Calculated properties

Formula; Symmetry; Case; Functional; Remark; Result
trigonal Bi₂Hf₄AsP; P3̄m1; -; optB86b-vdW; -; density of states within about 0.4 eV of the Fermi level 0.301 states/eV per atom
Al2GeO5; Pnnm; -; PBEsol+D3(BJ); -; hole mass (harmonic mean over directions) 2.739 m_e
trigonal AuNiMn₆Ta₄; P3̄m1; -; MACE-MPA-0 (machine-learned potential); -; bulk modulus 222 GPa
monoclinic Cd₂SrK₂O₄; C2/m; -; LDA; doubtful: it includes the strain energy of another functional's geometry; formation energy -1.76 eV/atom
cubic CoRh₇; Fm3̄m; neutral vacancy on the Co sublattice (VCo), 32-atom cell, Rh-rich; HSE06; "not the ground state; doubtful: it includes the strain energy of another functional's geometry"; formation energy 2.39 eV
cubic Fe₃LiC; Pm3̄m; -; SevenNet-0 (machine-learned potential); -; bulk modulus 143 GPa
(110) tetragonal CrWB₂ surface; I4₁md; 6.4 Å film; MS1; -; computed band gap 0.00 eV
tetragonal zirconium monosulfide (ZrS); P4/nmm; Pd at the Zr position (PdZr), 1 in 16; LDA; doubtful: the cells may differ in a second way, such as a distortion that only some of them made, so their differences needn't come from the stated change; density of states within about 0.4 eV of the Fermi level 0.529 states/eV per atom